Q: What does ωB97X-D3(BJ) give for gaseous GeH3(CF3) (name: (trifluoromethyl)germane)?
A: The Ge-H distance (center to ligand) is 1.527 Å, the Ge-C distance is 2.002 Å, the C-Ge-H angle is 107 degrees and the H-Ge-H angle is 112 degrees.

Task: estimate the B3LYP-D4/C-PCM result for the intermediate in the aqueous oxidation of the Ge-H bond of GeH(SiH3)(OH)-H (a cluster model of SiGe) by HO2⁻ (3 further explicit waters, etchant at 1 mol/L, multistep oxidation; at this point: adduct).
Answer: Ge-H distance (bond to the leaving group) 1.542 Å

Task: estimate the ωB97X-D3(BJ) result for gaseous GeH2(py)⁺ (doublet, cation of: dihydrido(pyridine)germanium).
Answer: Ge-H distance (center to ligand) 1.536 Å, Ge-N distance 1.958 Å, H-Ge-H angle 117 degrees and H-Ge-N angle 102 degrees

Q: What does ωB97X-D3(BJ) give for gaseous GeH2Cl2⁻ (doublet, anion of: dichlorogermane)?
A: The Ge-H distance (center to ligand) is 1.551 Å, the Ge-Cl distance (center to ligand) is 2.408 Å, the Cl-Ge-Cl angle is 161 degrees, the Cl-Ge-H angle is 96 degrees and the H-Ge-H angle is 108 degrees.

Q: What does B3LYP-D4/C-PCM give for the second transition state in the aqueous cleavage of the Ge-H bond of GeH(SiH3)F-H (a cluster model of SiGe) by HF2⁻ (3 further explicit waters, etchant at 1 mol/L, associative path; at this point: Ge-H breaks and H transfer)?
A: The Ge-H distance (bond to the leaving group) is 1.960 Å and the magnitude of the imaginary frequency is 542 cm-1.

Task: estimate the B3LYP-D4/C-PCM result for the second transition state in the aqueous oxidation of the Ge-H bond of Ge(OH)3-H by H2O2 (3 further explicit waters, etchant at 1 mol/L, multistep oxidation; at this point: H-O forms, Ge-H breaks and O-O breaks).
Answer: Ge-H distance (bond to the leaving group) 1.613 Å and magnitude of the imaginary frequency 718 cm-1

Q: What does ωB97X-D3(BJ) give for the transition state for the insertion reaction GeH4 + GeH2 → GeH3GeH3 in the gas phase (along the singlet reaction coordinate)?
A: The Ge-H distance (breaking bond) is 2.12 Å, the Ge-H Mayer bond order (breaking bond) is 0.19, the Ge-Ge distance (forming bond) is 2.61 Å, the Ge-Ge Mayer bond order (forming bond) is 0.68, the Ge-H distance (forming bond) is 1.60 Å and the Ge-H Mayer bond order (forming bond) is 0.74.

Q: What does B3LYP-D4/C-PCM give for the second transition state in the aqueous cleavage of the Ge-H bond of GeH(GeH3)2-H (a cluster model of germanium) by OH⁻ (3 further explicit waters, etchant at 1 mol/L, direct path with no adduct; at this point: H transfer)?
A: The Ge-H distance (bond to the leaving group) is 3.361 Å and the magnitude of the imaginary frequency is 1286 cm-1.

Task: estimate the B3LYP-D4/C-PCM result for the transition state in the aqueous oxidation of the Ge-H bond of GeH(GeH3)2-H (a cluster model of germanium) by HO2⁻ (4 further explicit waters, etchant at 1 mol/L, one-step oxidation; at this point: Ge-O forms, H-O forms, Ge-H breaks and O-O breaks).
Answer: Ge-H distance (bond to the leaving group) 1.663 Å, magnitude of the imaginary frequency 746 cm-1, Ge-O distance (forming bond) 2.886 Å and angle between the forming bond and the bond to the leaving group 9 degrees

Q: What does B3LYP-D4/C-PCM give for the first transition state in the aqueous oxidation of the Ge-H bond of GeH(GeH3)F-H (a cluster model of germanium) by H2O2 (3 further explicit waters, etchant at 1 mol/L, multistep oxidation; at this point: Ge-O forms and 2 H transfers)?
A: The Ge-H distance (bond to the leaving group) is 1.538 Å, the magnitude of the imaginary frequency is 443 cm-1, the Ge-O distance (forming bond) is 2.048 Å and the angle between the forming bond and the bond to the leaving group is 95 degrees.

Task: estimate the ωB97X-D3(BJ) result for gaseous GeH2(iBu)⁻ (singlet, anion of: dihydrido(isobutyl)germanium).
Answer: Ge-H distance (center to ligand) 1.613 Å, Ge-C distance (center to ligand) 2.050 Å, smallest C-Ge-H angle 96 degrees, largest C-Ge-H angle 98 degrees and H-Ge-H angle 94 degrees

Q: What does B3LYP-D4/C-PCM give for the transition state in the aqueous cleavage of the Ge-H bond of GeH(GeH3)2-H (a cluster model of germanium) by HF (no further explicit waters, etchant at 1 mol/L, direct path with no adduct; at this point: Ge-F forms, Ge-H breaks and H transfer)?
A: The Ge-H distance (bond to the leaving group) is 1.919 Å, the magnitude of the imaginary frequency is 504 cm-1, the Ge-F distance (forming bond) is 2.412 Å and the angle between the forming bond and the bond to the leaving group is 65 degrees.

Task: estimate the B3LYP-D4/C-PCM result for the second transition state in the aqueous cleavage of the Ge-H bond of Ge(SiH3)2(OH)-H (a cluster model of SiGe) by F⁻ (3 further explicit waters, etchant at 1 mol/L, associative path; at this point: Ge-H breaks and 2 H transfers).
Answer: Ge-H distance (bond to the leaving group) 2.172 Å and magnitude of the imaginary frequency 771 cm-1

Q: What does B3LYP-D4/C-PCM give for the transition state in the aqueous cleavage of the Ge-H bond of Ge(GeH3)2(OH)-H (a cluster model of germanium) by HF (3 further explicit waters, etchant at 1 mol/L, direct path with no adduct; at this point: Ge-F forms, Ge-H breaks and H transfer)?
A: The Ge-H distance (bond to the leaving group) is 1.859 Å, the magnitude of the imaginary frequency is 1005 cm-1, the Ge-F distance (forming bond) is 1.943 Å and the angle between the forming bond and the bond to the leaving group is 173 degrees.

Task: estimate the ωB97X-D3(BJ) result for gaseous GeH2(OMe)⁻ (singlet, anion of: dihydrido(methoxo)germanium).
Answer: Ge-H distance (center to ligand) 1.628 Å, Ge-O distance 1.888 Å, H-Ge-H angle 92 degrees and H-Ge-O angle 96 degrees

Task: estimate the ωB97X-D3(BJ) result for gaseous GeHEt2⁺ (singlet, cation of: diethylhydridogermanium).
Answer: Ge-H distance (center to ligand) 1.533 Å, Ge-C distance (center to ligand) 1.910 Å, C-Ge-C angle 123 degrees, smallest C-Ge-H angle 118 degrees and largest C-Ge-H angle 119 degrees